compound; case; functional; remark; kB T² d ln k/dT for the reaction from the adsorbed state at 250 °C [eV]; log10[k(250 °C)/s⁻¹] for the adsorbed precursor state reacting; log10 of the reaction probability per surface collision at 250 °C
amorphous HfO2 with 6.7 OH/nm²; "reaction O-H* + Y(MeCp)3 → O-Y(MeCp)2* + MeCpH (Y(MeCp)3 = tris(methylcyclopentadienyl)yttrium) at a full inhibitor layer of aniline (bound by aniline + OH* → C6H6N* + H2O; 4.2 per nm²), supercell area 1.19 nm², p_gas = 10 Pa"; transition-state theory on optB88-vdW//r2SCAN+rVV10; "not checked against measurements; a surface atom is drawn up, over an unknown barrier; from a constrained structure, not a true saddle; one patch of a glass that a learned potential made; with estimated vibrations"; 3.06; -18.4; -27.1